- Sc6IrCo5 (Cmmm): SevenNet-0 (machine-learned potential) (remark: without LO-TO splitting) highest Γ-point phonon frequency 261 cm^-1
- S8Sn2TaZr (P2/m), neutral S vacancy (V_S) (site 1 of 4), 24-atom simulation cell: r2SCAN density of electronic states g(E) within roughly 0.4 eV on either side of the Fermi level 0.243 states/eV per atom
- Au5SnY6 (Cmmm), (010) facet, 22.8 Å thick film: r2SCAN+D3(BJ) work function Φ 3.42 eV
- Ti2Mo2SeTe7 (P3m1), Bi substituting for Te (site 2 of 7), 1 in 21: HISS density of electronic states g(E) within roughly 0.4 eV on either side of the Fermi level 0.179 states/eV per atom
- AlMo2N4W (P3m1), (11-20) facet, 5.9 Å thick film: r2SCAN ionisation energy 3.95 eV
- BaCaZn (P2_1/m): MS-PBEl density of electronic states g(E) within roughly 0.4 eV on either side of the Fermi level 0.941 states/eV per atom
- Ag6Al (C2/m): EAM (force field) (remark: without LO-TO splitting) highest Γ-point phonon frequency 228 cm^-1
- NiPtW6 (P4/mmm), Fe atom occupying a Ni lattice site (Fe_Ni), 1 out of 4: PBEsol (remark: doubtful) total magnetic moment per cell 1.821 μ_B
- Ba2Cu3AgO4 (C2/m): SevenNet-0 (machine-learned potential) ΔHf -1.33 eV/atom
- MgS3Zn2 (I-4m2), (100) facet, 5.8 Å thick film: MACE-MPA-0 (machine-learned potential) E_surf 0.51 J m⁻²
- HSe2V (R3m), nanosheet, layer count 1: r2SCAN+D3(BJ) calculated direct gap Eg,dir 1.951 eV
- NaBGeO4 (I-4), (100) surface, 7.2 Å film: HSEsol+SOC ionisation energy 6.13 eV